DFT results

Pca2₁ Hf0.5Zr0.5O2 with 3.12% Mg on cation sites, compensated by vacancies on 1.56% of O sites, (001) film at +2% biaxial strain, one quasi-random Zr16Hf15MgO63 cell, uniform polarization reversal with oxygen crossing the cation planes, through Pbcm
functional: LDA
remark: the same calculation in r2SCAN+rVV10 missed its lab check; real films switch at far lower fields
intrinsic coercive field from the maximum slope of the switching path, forward: 15.2 MV/cm
backward intrinsic coercive field (maximum-slope estimate from the switching path): 15.2 MV/cm

polar orthorhombic (Pca21) HfO2 with Sr on 3.12% of the cation sites and compensating vacancies on 1.56% of the O sites, (001) film at +1% biaxial strain, one quasi-random Hf31SrO63 cell, uniform polarization reversal through the tetragonal structure
functional: r2SCAN+rVV10
remark: this method missed its lab check; the tetragonal structure is no minimum here, so the path may pass by others; real films switch at far lower fields
intrinsic coercive field from the maximum slope of the switching path, forward: 15.2 MV/cm
backward intrinsic coercive field (maximum-slope estimate from the switching path): 11.1 MV/cm

wurtzite AlN with Mg on 12.5% of the cation sites and Mo on 4.17% of the cation sites, stress-free, one quasi-random Al40Mg6Mo2N48 cell, uniform polarization reversal through the layered hexagonal structure
functional: r2SCAN
remark: the same calculation in r2SCAN+rVV10 missed its lab check; real films switch at far lower fields
intrinsic coercive field from the maximum slope of the switching path, forward: 21.2 MV/cm
backward intrinsic coercive field (maximum-slope estimate from the switching path): 22.0 MV/cm

wurtzite-type AlN with magnesium substituted on 4.17% and zirconium on 4.17% of the cation sites, stress-free, one quasi-random Al44Mg2Zr2N48 cell, uniform polarization reversal through the layered hexagonal structure
functional: LDA
remark: the same calculation in r2SCAN+rVV10 missed its lab check; real films switch at far lower fields
intrinsic coercive field from the maximum slope of the switching path, forward: 22.9 MV/cm
backward intrinsic coercive field (maximum-slope estimate from the switching path): 22.8 MV/cm